Simulation summary

1. diamond-cubic Ge in Fd-3m, P on Ge's site: derived from HSE06, and from the study of a defect (r2SCAN, against HSE06's band edges) formation energy of ionised P at the conduction-band bottom 0.96 eV